Computed values

With r²SCAN, we obtain for TiCoPtAl in F-43m a shear modulus μ of 90.3 GPa, a tensile modulus of 234 GPa, a Poisson's ratio of 0.29, a density ρ of 9.78 g/cm3, an incompressibility K of 189 GPa and a universal anisotropy of 0.99.